Calculated properties

Within r2SCAN, CsGdSeS (space group P2/m) is found to have a shear modulus (Hill average) of 24.02 GPa, a Young's modulus (Hill average) of 59.99 GPa, a largest spin moment on one atom of 7.011 μB, a Poisson's ratio (Hill average) of 0.249, a longitudinal speed of sound in a polycrystal of 3.694 km/s and a transverse speed of sound in a polycrystal of 2.136 km/s. GeO2 (space group Pbca) was studied in TPSS, where its onset of strong absorption (10 per μm) equals 4.573 eV, its reflectance at 589 nm equals 12.47 %, its refractive index at 589 nm equals 2.092, its extinction coefficient at 589 nm equals 0.000, its refractive index at 193 nm equals 2.315 and its extinction coefficient at 193 nm equals 0.472. In the lab, GeO2 (amorphous) shows a refractive index of 1.606 (fused). Within r2SCAN, Sr4AuAg3 (space group Pmm2) (at the lattice parameters of Sr4AuZn3) is found to have a bulk modulus of 35 GPa. Within MACE-MPA-0 (machine-learned potential), Pb3Te4 (space group C2/m) is found to have an energy of formation of -0.31 eV/atom. Within r2SCAN+D3(BJ), Ta4Te7S (space group Pm) (+3% biaxial strain in the (001) plane) is found to have a volume of 27.0 Å³/atom. C6H4BClF3PO2 (space group C2/c) was studied in SevenNet-0+D3(BJ) (machine-learned potential), where its volume equals 12.6 Å³/atom. Within PBEsol+DMFT, SrCuMn2F8 (space group Cmmm) is found to have a largest lasting moment of a d shell in the paramagnet of 4.909 μB and a largest instantaneous moment of a d shell of 4.918 μB. GaB3N3As (space group P3m1) was studied in LDA, where its energy of formation equals -0.33 eV/atom.